DFT results

Calculations on V-substituted 3C-SiC (F-43m) at a doping level of 3.0×10²¹ atoms/cm³ (6.25% of Si lattice positions) (periodic array of neutral dopants, at the undoped r2SCAN lattice, site symmetry -42m, no spin-orbit coupling) with TASK on r2SCAN geometries (remark: not checked against measurements; another form is close in energy, and other methods may prefer it) yield a calculated band center of the majority-spin V d states within the gap relative to E_VBM of 1.53 eV, a calculated lower band edge of the majority-channel V d gap level with respect to the VBM of 1.42 eV, a calculated top of the majority-spin-channel V d defect band in the gap, referenced to the VBM of 1.63 eV, a filling fraction of the majority-spin V d state in the bandgap of 100 % and a V site-projected fraction of the majority-channel V d-like gap level of 82 %.